| compound | space group | system | method | remark | result |
|---|---|---|---|---|---|
| amorphous indium gallium zinc oxide with an atomic ratio of In:Ga:Zn = 10:1:1 | - | O atom (bonded to 3 In and 1 Zn; 3.73 Å from the defect) at interstitial H (charge +1; as a hydroxyl; nearest metals In at 2.6 Å, In at 2.6 Å, Zn at 2.7 Å, In at 2.8 Å and In at 3.3 Å) | LAK on r²SCAN geometries | such values missed their lab check; a learned potential made the glass | quadrupole coupling C_Q of ¹⁷O 2.05 MHz |
| wurtzite gallium nitride | - | Mn<sub>Ga</sub>-V<sub>N</sub>, charge +1, spin 2, about Cs symmetry, nucleus: Ga with 4 N at 1.93 to 1.98 Å, 3.12 Å from the atom with the most spin, mean of 2 alike | PBEsol on HSE06 geometries | - | quadrupole coupling eQVzz/h of ⁶⁹Ga 12.5 MHz; net spin on the atom (in its Voronoi cell) 0.004 electrons |
| amorphous Ga-Zn mixed oxide with a molar Ga-to-Zn ratio of 2:1 | - | O atom (bonded to 2 Ga and 1 Zn; 3.20 Å from the defect) at an O vacancy with one H 2.0 Å away (charge -1; as H on metal; the missing O was bonded to 2 Ga and 2 Zn; the metals nearest to the vacant site are Ga at 1.5 Å, Zn at 1.6 Å, Ga at 2.0 Å, Zn at 2.7 Å and Zn at 2.8 Å) | r²SCAN | not checked against measurements; a learned potential made the glass; metals trap two of the electrons; without the cell's charged background, about 0.2 eV higher per unit of positive charge; with the core hole its sign may differ | initial-state O 1s binding-energy shift (relative to its element's mean in the defect-free film) 0.06 eV; initial-state O 1s binding-energy shift (relative to the same atom without the defect) 0.00 eV |
| 4H-silicon carbide | P6<sub>3</sub>mc, #186 | P<sub>Si</sub>-V<sub>Si</sub>, 4H polytype, charge -1, Cs symmetry, local vibrational mode: the 2nd highest of 2, mostly of atoms other than the defect's P, in a phonon gap | r²SCAN | its lab check passed, but had no case like this | harmonic wavenumber 718 cm-1 |
| ordered Ga<sub>0.125</sub>Al<sub>0.875</sub>N | Cm, #8 | Pb<sub>Ga</sub>, an ordered alloy | r²SCAN with HSE06 band edges | this method missed its lab check on levels | zero phonon line (hole capture at charge 0) 3.42 eV; relaxation energy (hole capture at charge 0) 0.80 eV; mean phonon energy (hole capture at charge 0) 74 meV; lower bound on the Huang Rhys factor (hole capture at charge 0) 10.9; classical barrier to nonradiative capture (hole capture at charge 0) 2.15 eV; emission width at 300 K (hole capture at charge 0) 0.60 eV |
| wurtzite zinc oxide | P6<sub>3</sub>mc, #186 | Ag<sub>Zn</sub>-Si<sub>Zn</sub>, charge +1, atom: Ag with 4 O at 2.21 to 2.44 Å, part of the defect | r²SCAN ΔSCF | such values missed their lab check, which had only other elements | core-level Ag 3d binding-energy shift (relative to Ag on Zn's site at charge -1) 1.00 eV; initial-state part of the Ag 3d shift (relative to Ag on Zn's site at charge -1) 1.01 eV; final-state (screening) part of the Ag 3d shift (relative to Ag on Zn's site at charge -1) -0.01 eV |
| layer of N adatoms on the (100) surface of Ir | - | 1.19 nm² cell | r²SCAN+rVV10//rev-vdW-DF2 | the surface itself rearranges | mean formation energy per adsorbate (8.4 per nm², against N2(g)) -0.10 eV; mean formation energy per adsorbate (10.1 per nm², against N2(g)) 0.02 eV; mean formation energy per adsorbate (11.8 per nm², against N2(g)) 0.14 eV; mean formation energy per adsorbate (13.4 per nm², against N2(g)) 0.21 eV |
| InN(10-10) clean surface | - | reaction H2O(g) → OH* + H* (dissociative adsorption; OH goes to the In atom and H to the N atom) at two top atoms that face each other across a trough (bare In and bare N), 1.61 nm² cell | rev-vdW-DF2//r²SCAN+rVV10 | not checked against measurements | adsorption energy before reaction (negative if bound) -0.72 eV; reaction energy (from the separated reactants to the product) -1.86 eV |
| cubic gallium arsenide | - | Mo<sub>i</sub>, net spin 1 μB at charge +1 and 0 μB at charge 0 | HISS | such values missed their lab check | emission width at 0 K (electron capture at charge +1) 0.12 eV; emission width at 0 K (hole capture at charge 0) 0.13 eV |
| h-boron nitride | - | Be<sub>B</sub>-Si<sub>B</sub>, at the measured lattice, charge +1, spin 1/2, about C1 symmetry, nucleus: N with 3 B at 1.42 to 1.45 Å, 2.45 Å from the atom with the most spin | r²SCAN on HSE06 geometries | in a test radical the isotropic part was over 25% off the all-electron value | isotropic ¹⁴N hyperfine coupling a 2.50 MHz; axial ¹⁴N hyperfine coupling b (A∥ = a + 2b) 2.34 MHz |
| reaction Al(CH3CH(CH2)CH3)3* + ZrCp2Cl2* → Al(CH3CH(CH2)CH3)3Cl* + ZrCp2Cl* on Al-terminated D023-ZrAl3(110) | - | - | harmonic transition-state theory on r²SCAN+rVV10//rev-vdW-DF2 | the same calculation in rev-vdW-DF2 missed its lab check on barriers; a reactant or product has no intact minimum | log10 of the backward rate constant in s⁻¹ (300 °C, per site at unit coverages) -5.4 |
| OH-terminated amorphous SiO<sub>2</sub> (4.1 OH nm⁻²) | - | reaction O-H* + O-Zr(OH)3* → (O)2Zr(OH)2* + H2O (condensation; following O-H* + ZrCl4 → O-ZrCl3* + HCl and then O-ZrCl3* + H2O → O-ZrCl2(OH)* + HCl and then O-ZrCl2(OH)* + H2O → O-ZrCl(OH)2* + HCl and then O-ZrCl(OH)2* + H2O → O-Zr(OH)3* + HCl; the grafted Zr is bonded to one O and one OH of the surface), 1.45 nm² cell | transition-state theory on HSE06-D3(BJ)//r²SCAN+rVV10 | not checked against measurements; may be largely strain; one patch of a glass that a learned potential made | log10 of the rate constant of crossing the barrier in s⁻¹ (100 °C) 7.3; log10 of the rate constant of crossing the barrier in s⁻¹ (200 °C) 8.4; log10 of the rate constant of crossing the barrier in s⁻¹ (300 °C) 9.1; log10 of the rate constant of crossing the barrier in s⁻¹ (400 °C) 9.6 |
| amorphous indium gallium zinc oxide with an atomic ratio of In:Ga:Zn = 2:1:3 | - | O atom (bonded to 1 In and 2 Zn at 1.90 to 2.12 Å), defect-free, quenched sample 6 | r²SCAN | such values missed their lab check; a learned potential made the glass | quadrupole coupling C_Q of ¹⁷O 3.79 MHz; field-gradient asymmetry η 0.35 |
| gaseous WF6(SMe2) | - | name: (dimethyl sulfide)hexafluorotungsten | G0W0@ωB97X-D3(BJ)//ωB97X-D3(BJ) | not checked against measurements | binding energy of occupied level 1 (counted from the highest, with levels of like energy grouped) 10.8 eV; binding energy of occupied level 2 (counted from the highest, with levels of like energy grouped) 12.7 eV; binding energy of occupied level 3 (counted from the highest, with levels of like energy grouped) 13.6 eV; binding energy of occupied level 4 (counted from the highest, with levels of like energy grouped) 14.0 eV; binding energy of occupied level 5 (counted from the highest, with levels of like energy grouped) 14.1 eV; binding energy of occupied level 6 (counted from the highest, with levels of like energy grouped) 14.5 eV |
| HfSiO<sub>4</sub> (amorphous) | - | reaction Hf-O + H2S → Hf-SH + H-O of one molecule with one Hf-O bond, at one 2.09 Å bond picked for a low transition state, with the attacked Hf bonded to 6 O, and the leaving O to 3 Hf at angles of 97° and 151° to the bond | r²SCAN+rVV10 | this method missed its lab check on reaction energies; a learned potential made the glass; other bonds change too; the search is unsure in glasses with a metal; the attacked bond doesn't fully break | free energy of reaction (each gas at 1 bar, 25 °C) 0.25 eV; free energy of reaction (each gas at 1 bar, 400 °C) 0.90 eV; free energy of reaction (each gas at 1 bar, 900 °C) 1.72 eV |
| gas-phase protolysis Cu(iPr-amd) + H2O2 → Cu(OOH) + HiPr-amd | - | HiPr-amd: N,N'-diisopropylacetamidine, iPr-amd: N,N'-diisopropylacetamidinate | collision-limit rate theory on r²SCAN-D4//ωB97X-D3(BJ) | the same calculation in ωB97M-V missed its lab check on rates; no saddle was found, and the real rate may be far lower; the pair may be trapped as a complex | log10 of an upper bound on the rate constant in cm³ molecule⁻¹ s⁻¹ (100 °C, high-pressure limit) -13.2; log10 of an upper bound on the rate constant in cm³ molecule⁻¹ s⁻¹ (200 °C, high-pressure limit) -12.0; log10 of an upper bound on the rate constant in cm³ molecule⁻¹ s⁻¹ (300 °C, high-pressure limit) -11.2; log10 of an upper bound on the rate constant in cm³ molecule⁻¹ s⁻¹ (400 °C, high-pressure limit) -10.7 |
| rock salt magnesium oxide | - | Cr<sub>Mg</sub>, charge 0, spin 2, about D4h symmetry, nucleus: O with 1 Cr at 2.07 Å and 5 Mg at 2.12 to 2.13 Å, 2.07 Å from the atom with the most spin, mean of 2 alike | HSE06 | - | principal ¹⁷O hyperfine value (smallest in size) 0.52 MHz; principal ¹⁷O hyperfine value (middle in size) 0.52 MHz; principal ¹⁷O hyperfine value (largest in size) 2.89 MHz; core-polarization part of the isotropic ¹⁷O hyperfine coupling 0.32 MHz |
| free-standing ZrO<sub>2</sub> slab (parent phase: monoclinic P21/c, orientation: (-111), cation layers: 6) | - | bare, doped with 1 Zn for Zr and 1 O vacancy per 44 Å² cell, dopants in the outermost cation layer | r²SCAN+rVV10 | not checked against measurements | mean change on doping in the bond vectors of cation layer 1 (counted from the face near the dopants) 0.49 Å; mean change on doping in the bond vectors of cation layer 2 (counted from the face near the dopants) 0.10 Å; mean change on doping in the bond vectors of cation layer 3 (counted from the face near the dopants) 0.05 Å; mean change on doping in the bond vectors of cation layer 4 (counted from the face near the dopants) 0.02 Å; mean change on doping in the bond vectors of cation layer 5 (counted from the face near the dopants) 0.01 Å; mean change on doping in the bond vectors of cation layer 6 (counted from the face near the dopants) 0.01 Å |
| one Hf atom on suspended single-layer h-BN with a 21.8° tilt GB made of 5-7 rings, N-N bonded | - | - | r²SCAN+rVV10 | this method missed its lab check | binding energy (at its deepest site, against the free atom, positive if bound) 4.70 eV; energy relative to bulk Hf (at its deepest site) 1.98 eV; energy relative to an adatom on the pristine sheet (at its deepest site) -3.84 eV |
| monoclinic HfO2 | P21/c | Sr on Hf's site next to W on Hf's site, charge +1, spin 1/2, about C1 symmetry, nucleus: Hf with 7 O at 2.04 to 2.27 Å, 3.89 Å from the atom with the most spin | r²SCAN on HSE06 geometries | this charge is never the stable one; the isotropic part lacks core polarization | isotropic ¹⁷⁷Hf hyperfine coupling a 3.24 MHz; axial ¹⁷⁷Hf hyperfine coupling b (A∥ = a + 2b) 2.90 MHz |
| reaction Rh(EtCp)(cod)* → Rh(cod)* + (EtCp)* on Rh(211) precovered with 1.1 (EtCp) per nm² | - | 1.78 nm² cell, cod: 1,5-cyclooctadiene | optB88-vdW//rev-vdW-DF2 | the same calculation in rev-vdW-DF2 missed its lab check on clean surfaces' barriers; an adsorbate's ring lies on the surface, and has nearly left its metal | activation barrier from the adsorbed reactant 0.36 eV |
| amorphous In-Zn mixed oxide with a molar In-to-Zn ratio of 5:1 | - | In atom (with a share of the trapped electrons; neighbours O at 2.21, 2.26, 2.27 and 2.44 Å; nearest metal Zn at 2.73 Å; 2.05 Å from the defect) at an O vacancy (charge 0; the missing O was bonded to 2 In and 1 Zn; nearest metals Zn at 1.7 Å, In at 2.1 Å, In at 2.5 Å, Zn at 2.7 Å and In at 3.0 Å) | LAK ΔSCF on r²SCAN geometries | not checked against measurements; a learned potential made the glass; it may ionize in a larger cell | core-level In 3d binding-energy shift (relative to its element's mean in the defect-free film) -0.45 eV |
| clean AlN(10-10) | - | C atom (in C4H10Al; bonded to 2 H, C and Al, and to Al of the surface) of reacted AlEt3 (split into C4H10Al (on Al and N) and C2H5 (on Al)), coverage 1.08 per nm² | r²SCAN on r²SCAN+rVV10 geometries | other products may be lower | Bader charge of C (ground state) -0.88 e; Bader charge of C (with the core hole, counting its charge) -1.45 e; adsorbate's gain of Bader electrons with the core hole (which overstates the charge transfer) 0.18 |
| ordered AlSb<sub>0.5</sub>As<sub>0.5</sub> | P-4m2, #115 | Mn<sub>Al</sub>, an ordered alloy | HSE06 | this method missed its lab check | highest stable charge 0.00 e; lowest stable charge -1 e |